{"formula": "B3-type Zn0.67Mg0.33O:Y with cation-site occupancies of 12.5% Y and 6.25% compensating vacancies", "case": "zero stress, one Zn23Mg16Y6O48 special quasirandom structure (SQS)", "xc": "HSE06 on r2SCAN+rVV10 geometries", "remark": "not checked against measurements", "energy relative to the wurtzite phase [meV per formula unit]": 34.5}
{"formula": "clean InAs(001) β2(2×4)", "case": "reaction CCl4(g) → CCl3* + Cl* (dissociative adsorption; CCl3 goes to the As atom and Cl to the In atom) at a threefold atom at the trench's edge and the dimer atom that it bears (bare In and bare As), surface supercell of 2.96 nm²", "xc": "rev-vdW-DF2//r2SCAN+rVV10", "remark": "r2SCAN+rVV10 missed its lab check on barriers; its electronic state is in doubt", "activation barrier (from the adsorbed state) [eV]": 0.48, "transition-state energy (relative to the separated reactants) [eV]": 0.04, "reverse barrier [eV]": 1.92, "overall barrier (largest rise from any state to a later one) [eV]": 0.48}
{"formula": "α-cristobalite SiO2 (101) with silanol number αOH = 4.9 nm⁻² (single silanols)", "case": "O atom (in Cl2HO3Si; bonded to 2 O) of the adsorbed product of the step O-SiHCl2* + O3 → O-SiCl2(OOOH)* (earlier: SiHCl3 binds at O-H and loses Cl as HCl), adsorption density 0.61 nm⁻²", "xc": "r2SCAN+rVV10", "remark": "the product may have lower forms", "shortest bond length O-O [Å]": 1.40, "longest bond length O-O [Å]": 1.48, "height above the adsorbate-free surface's top heavy atom [Å]": 2.2}
{"formula": "(NH2 + H)/GaN(10-10) at full coverage (one NH2 atop each surface Ga, one H atop each surface N)", "case": "band of the antisymmetric N-H stretch of hydrogen-bonded NH2 bonded to Ga (one mode per cell) at the reacting site after the step N-H* + SiMe3(NMe2) → N-SiMe3* + HNMe2, simulation cell of 1.0 nm²", "xc": "r2SCAN+rVV10", "remark": "the product may have lower forms; rough for a hydrogen-bonded group", "anharmonic wavenumber (Morse estimate) [cm-1]": 3392}
{"formula": "amorphous Zr2Al2O7", "case": "one Kr atom, at one cell's bottleneck, centred 0.89 Å from the nearest atom of the undisturbed glass, closest contact Kr to O 2.59 Å", "xc": "PBE0-D3(BJ) on r2SCAN+rVV10 geometries", "remark": "not checked against measurements; a learned potential made the glass; bonds of the glass change; the gas only turns or shifts at the saddle; a lower path may be missing", "barrier to permeation (highest point of the easiest path through the glass, relative to the free gas) [eV]": 6.02, "barrier to diffusion (highest point of the easiest path through the glass, relative to the lowest site) [eV]": 2.29}
{"formula": "Si-Si bond of the silicon native-oxide cluster model SiH(OSiH3)2-SiH3 undergoing oxidation by H2O2 plus NH3 in aqueous solution", "case": "3 more explicit waters, c(etchant) = 1 mol/L, etchant preassembled, oxidation in multiple steps", "xc": "r2SCAN-D4/SMD//B3LYP-D4", "remark": "this method missed its lab check; no saddle was found, so a constrained structure stands in for it", "Gibbs energy of the first transition state relative to the separated reactants (Si-O forms, 25 °C) [kJ/mol]": 50.2}
{"formula": "In2O3(111) (bixbyite, clean surface)", "case": "C atom (bonded to 3 H and N; one of 4 alike) of intact adsorbed SiMe2(NMe2)2, adsorption density 0.56 nm⁻²", "xc": "r2SCAN ΔSCF on r2SCAN+rVV10 geometries", "remark": "not checked against measurements", "core-level C 1s binding-energy shift (relative to C bonded to 3 H and N in gaseous SiMe2(NMe2)2) [eV]": 0.50, "initial-state part of the C 1s shift (relative to C bonded to 3 H and N in gaseous SiMe2(NMe2)2) [eV]": 1.84, "final-state (screening) part of the C 1s shift (relative to C bonded to 3 H and N in gaseous SiMe2(NMe2)2) [eV]": -1.34}
{"formula": "zinc blende BN", "case": "C_B, charge +1, Td symmetry, atom: the defect's C, with 4 N as neighbours", "xc": "r²SCAN", "single-atom (Einstein) wavenumber (stiffest axis, with all other atoms held) [cm-1]": 953, "single-atom (Einstein) wavenumber (middle axis, with all other atoms held) [cm-1]": 950, "single-atom (Einstein) wavenumber (softest axis, with all other atoms held) [cm-1]": 942}
{"formula": "distorted cubic TaN(100) without adsorbates", "case": "surface Ta atom (bonded to 5 N, and to N of the adsorbate; 0.3 Å below the adsorbate-free surface's top heavy atom) beside intact adsorbed NO, adsorption density 0.65 nm⁻²", "xc": "r2SCAN+rVV10", "remark": "the thin slab distorts; the surface is metastable, as it has a lower form; a bond of the surface opens", "shortest bond length Ta-N [Å]": 2.22, "longest bond length Ta-N [Å]": 2.47, "bond length Ta-N (to the adsorbate) [Å]": 1.83}
{"formula": "fluorinated (001) surface of monoclinic HfO2 with a bridging F coverage of 7.6 nm⁻²", "case": "surface Hf atom (bonded to 4 O and 2 F, and to F of the adsorbate; 1.1 Å below the adsorbate-free surface's top heavy atom) beside intact adsorbed hexafluoroacetylacetone (enol), adsorption density 0.95 nm⁻²", "xc": "r2SCAN+rVV10", "remark": "one of several forms of this termination; the surface is metastable, as it has a lower form; at best metastable, as a reacted form is lower", "shortest bond length Hf-O [Å]": 2.02, "longest bond length Hf-O [Å]": 2.18, "shortest bond length Hf-F [Å]": 2.05, "longest bond length Hf-F [Å]": 2.07, "bond length Hf-F (to the adsorbate) [Å]": 2.41}
{"formula": "zinc blende GaSb", "sg": "#216", "case": "vacant Sb lattice site, q = +1, without phonon-carrier scattering", "xc": "PBEsol (partly with r2SCAN force constants) + T-matrix and Boltzmann transport", "remark": "the same calculation in r2SCAN missed its lab check on dopants that give free carriers; the defect's scattering is probably a little low; from a small supercell, whose images affect the defect strongly; the host's gap nearly or wholly closes in this functional; a lower structure may have been missed; this charge state may not be the stable one", "lattice thermal conductivity at 300 K (1e17 defects/cm³) [W/(m K)]": 29.4, "lattice thermal conductivity at 300 K (1e18 defects/cm³) [W/(m K)]": 26.4, "lattice thermal conductivity at 300 K (1e19 defects/cm³) [W/(m K)]": 18.1, "lattice thermal conductivity at 300 K (1e20 defects/cm³) [W/(m K)]": 8.13, "lattice thermal conductivity at 300 K (1e21 defects/cm³) [W/(m K)]": 2.64}
{"formula": "interstitial H near the interface of pseudomorphic Si on Si0.75Ge0.25(001)", "case": "4.1 Å into the Si from interface 1, bonded to 2 Si at charge +1, bonded to 1 Si at charge -1", "xc": "HSE", "remark": "one site in one model; this method missed its lab check", "effective correlation energy U (charge 0) [eV]": -0.22}
{"formula": "Janus monolayer of SnS-type PbGeS2 with the GeS half above and the PbS half below", "case": "uniform switching path, fixed lattice constants", "xc": "r²SCAN", "remark": "not checked against measurements", "switching barrier [meV per 4-atom cell]": 263.37}
{"formula": "Si(111), with one OH on each top Si atom", "case": "ordered monolayer of the aminosilane C14H16F17NSi (O-H* + R-SiMe2(NMe2) → O-SiMe2R* + HNMe2, R = 1H,1H,2H,2H-perfluorodecyl)", "xc": "BEEF-vdW on rev-vdW-DF2 geometries", "remark": "this kind of calculation missed its lab check", "packing density with the lowest energy per molecule (out of 2.23, 2.61 and 3.13) [molecules/nm²]": 2.23}
{"formula": "amorphous indium gallium zinc oxide with an atomic ratio of In:Ga:Zn = 2:3:1", "case": "O atom (bonded to 1 In and 2 Ga; 3.23 Å from the defect) at interstitial H (charge +1; as a hydroxyl; nearest metals Ga at 2.3 Å, Ga at 2.6 Å, In at 2.6 Å, In at 3.0 Å and Ga at 3.0 Å)", "xc": "r²SCAN", "remark": "not checked against measurements; a learned potential made the glass; without the cell's charged background, about 0.2 eV higher per unit of positive charge; with the core hole its sign may differ", "initial-state O 1s binding-energy shift (relative to its element's mean in the defect-free film) [eV]": -0.01, "initial-state O 1s binding-energy shift (relative to the same atom without the defect) [eV]": 0.04}
{"formula": "bare wurtzite ZnO(10-10)", "case": "ordered monolayer of the thiol C6H6S (R-SH → RS* + H*, R = phenyl, H* on a surface anion), 2.98 molecules per nm², 1 per cell", "xc": "rev-vdW-DF2", "remark": "not checked against measurements", "reaction energy per molecule (from the uncoated surface and the gas, negative if favourable) [eV]": -2.27, "reaction energy per area (from the uncoated surface and the gas, negative if favourable) [eV/nm²]": -6.8}
{"formula": "cubic Y2O3", "sg": "#206", "case": "Si_Y–Ca_Y complex, ground-state configuration in each charge state", "xc": "DD-r2SCAN", "remark": "the pair may not be bound; its two charges lie on unlike sites or axes; not checked against measurements", "transition level above valence band (0/-2) [eV]": 5.85, "pressure coefficient of the transition level's height above the valence band (0/-2) [meV/GPa]": 43, "pressure coefficient of the transition level's depth below the conduction band (0/-2) [meV/GPa]": -14}
{"formula": "HfAl2O5 glass", "case": "reaction Hf-O + HCl → Hf-Cl + H-O of one molecule with one Hf-O bond, lowest value found among bonds of this type", "xc": "r2SCAN+rVV10", "remark": "this method missed its lab check on reaction energies; a learned potential made the glass; the search is unsure in glasses with a metal; the attacked bond doesn't fully break", "reaction energy (from the free gas and the empty glass, negative if favourable) [eV]": -0.77}
{"formula": "(001) facet of SnF4", "case": "reaction Sn(C2H5)* + F* + C2H6(g) → Sn(C2H5)2* + HF(g) at a top Sn atom (originally bonded to 6 F), cell area 1.65 nm²", "xc": "r2SCAN+rVV10", "remark": "not checked against measurements; a state may be metastable", "reaction energy of the ligand's uptake [eV]": 1.91}
{"formula": "Si2CN4", "sg": "#41", "case": "Y_C", "xc": "DD-RSH-CAM", "distance from the Y atom to its nearest neighbour, N (charge -1) [Å]": 1.97, "displacement of the Y atom from the lattice site (charge -1) [Å]": 1.73}
{"formula": "Al (fcc) sigma-3 (112)[1-10] symmetric tilt grain boundary containing Zr", "case": "1 solute atom per 0.78 nm²", "xc": "r²SCAN", "remark": "not checked against measurements; may depend on the cell's size", "free-surface segregation energy from a substitutional site in bulk Al (negative if bound) (solute left where the cleavage finds it) [eV]": 0.29}
{"formula": "the reaction (CH3)3CNH2* → CH3C(CH2)(CH3)NH2* + H* on Ir(111) precovered with 3.1 acac per nm²", "case": "1.61 nm² cell, acac: acetylacetonate", "xc": "harmonic transition-state theory on RPBE//rev-vdW-DF2", "remark": "the layer has a lower arrangement that the search missed; the layer rearranges into a higher form than its reference, and a lower one may exist; the search may have missed a lower arrangement of the layer; any barrier to entering the layer is left out; may be too fast, as any rise to the separated fragments isn't counted", "log10 of the reaction probability per collision from the gas (300 °C, if the layer doesn't block it)": -31.3}
{"formula": "bare TiN(100)", "case": "surface Ti atom (bonded to 5 N, and to Si of the adsorbate; 0.1 Å below the adsorbate-free surface's top heavy atom; one of 2 alike) beside the adsorbed product of the step Si2Cl6 → SiCl3* + SiCl3* (SiCl3 = trichlorosilyl), coverage 0.86 per nm²", "xc": "RPBE ΔSCF on r2SCAN+rVV10 geometries", "remark": "its lab check passed, but had no case like this; its calibration, in a metal, may not carry over; the product may have lower forms", "core-level Ti 2p3/2 binding energy (from the Fermi level, calibrated to one measured line) [eV]": 454.75}
{"formula": "Al7BN8", "sg": "#8", "case": "Cr_i, ordered alloy", "xc": "r2SCAN with HSE06 band edges", "remark": "a lower state may be missing; an unsure finite-size correction", "zero phonon line (hole capture at charge +2) [eV]": 2.61, "relaxation energy (hole capture at charge +2) [eV]": 1.84}
{"formula": "polar o-ZrO2 with 12.5% of the cations replaced by Gd and 3.12% of the O sites left vacant as compensation", "case": "(001) layer under equibiaxial strain of +2%, one Zr28Gd4O62 special quasi-random cell, domain-wall-free switching with interchange of spacer and polar sublayers", "xc": "r²SCAN", "remark": "not checked against measurements; a more distorted form of the stress-free polar phase is lower", "energy of the reversed state relative to the start, with the dopants left in place [meV per formula unit]": 16.2, "spontaneous polarization (half the charge switched along c) [μC/cm²]": 34.8}
{"formula": "reaction Rh(hfac)(CO)2* → Rh(CO)2* + hfac* on Rh(211) precovered with 4.5 Si per nm²", "case": "1.78 nm² cell, hfac: hexafluoroacetylacetonate", "xc": "rev-vdW-DF2", "remark": "this method missed its lab check on clean surfaces' barriers; DFT didn't follow the whole path", "activation barrier from the adsorbed reactant [eV]": 0.47, "energy of the transition state relative to the gas-phase reactant [eV]": -2.93}
{"formula": "amorphous In-Ga-Zn oxide (In:Ga:Zn = 1:1:2)", "case": "O atom (bonded to 1 In and 3 Zn at 1.90 to 2.17 Å), defect-free, quenched sample 8", "xc": "r²SCAN", "remark": "such values missed their lab check; a learned potential made the glass", "quadrupole coupling C_Q of ¹⁷O [MHz]": -0.80, "field-gradient asymmetry η": 0.54}
{"formula": "a 2-atom Au cluster on monolayer 1T-SnS2", "case": "lowest form found, unreacted with the surface", "xc": "r2SCAN+rVV10", "remark": "this method missed its lab check", "energy per atom relative to the bulk metal [eV]": 1.82, "binding energy per atom against free atoms (positive if bound) [eV]": 2.00}
{"formula": "sapphire (Al2O3)", "case": "H_i–Zn_Al complex, N↑ − N↓ equivalent to 0 μB at q = 0 and 1 μB at q = -1, higher-lying local minimum at q = 0", "xc": "DD-r2SCAN", "remark": "one charge is never the lowest (negative U); other motions may carry the capture; one vibration describes it poorly; from an extrapolated curve; such barriers missed their lab check, and real ones can be far lower", "Marcus capture barrier (hole capture at charge -1) [eV]": 0.55}
{"formula": "an extra Br atom in amorphous Ta2N", "case": "in one cell, at the most stable site, with nearby atoms Ta 2.64, Ta 2.66, Ta 2.73, Ta 2.77, Ta 2.90, Ta 3.29, Ta 3.29 Å away, without zero-point energy", "xc": "r²SCAN", "remark": "not checked against measurements; a site's energy may be too low, if the glass itself settled; a most stable site has a host atom moved to another place, and a lower one may have been missed; a learned potential made the glass", "solution energy at the most stable site (per atom, from Br2 gas) [eV]": -0.16}
{"formula": "aqueous cleavage of the Ga-O bond of Ga(OH)2(H2O)-OSn(OH)3 (a cluster model of an oxide of In, Ga, Zn or Sn, such as IGZO or ITO) by oxalic acid", "case": "3 additional explicit water molecules, 1 M etchant, pathway in which the metal first binds the incoming group", "xc": "ωB97M-V/SMD//B3LYP-D4", "remark": "this method missed its lab check; includes the metal's uptake of water; the metal may hold too few waters; forms with a further bridge, which can be much lower, were left out", "Gibbs energy of the reactant complex relative to the separated reactants (25 °C) [kJ/mol]": -84.7, "Gibbs energy of the first transition state relative to the separated reactants (Ga-O forms, 25 °C) [kJ/mol]": -70.3, "Gibbs energy of the first intermediate relative to the separated reactants (with the bond whole and a new group other than water on the metal, 25 °C) [kJ/mol]": -96.0, "Gibbs energy of the third transition state relative to the separated reactants (Ga-O breaks, 25 °C) [kJ/mol]": -85.4}
{"formula": "aqueous oxidation of the Si-Si bond of SiF3-SiH2CH3 (a cluster model of carbon-doped silicon) by HO2⁻", "case": "extra explicit H2O: 3, etchant: 1 mol/L, reaction type: multistep oxidation", "xc": "DLPNO-CCSD(T)/CBS//B3LYP-D4 plus ωB97M-V/SMD solvation", "remark": "this method missed its lab check", "Gibbs energy of the reactant complex relative to the separated reactants (25 °C) [kJ/mol]": 19.5, "Gibbs energy of the intermediate relative to the separated reactants (adduct, 25 °C) [kJ/mol]": -41.9, "Gibbs energy of the second transition state relative to the separated reactants (Si-O forms, Si-Si breaks and O-O breaks, 25 °C) [kJ/mol]": -19.6, "Gibbs energy of the product complex relative to the separated reactants (25 °C) [kJ/mol]": -620.4}